Calculations on a surface Mo atom (bonded to H and 10 Mo, and to C and Si of the adsorbate; 0.1 Å above the adsorbate-free surface's top heavy atom; one of 2 alike) beside the adsorbed product of the step SiMe3(NMe2) → SiMe3* + NMe2* on bare Mo(110) (coverage 0.89 per nm²) with PBEsol ΔSCF on r2SCAN+rVV10 geometries (remark: its lab check passed, but had no case like this; the product may have lower forms) yield a Mo 3d5/2 core-level binding energy (CLBE, Fermi-level reference, aligned to one measured peak) of 227.80 eV and a Mo 3d5/2 chemical shift referenced to the substrate's own Mo 3d5/2 line of -0.09 eV.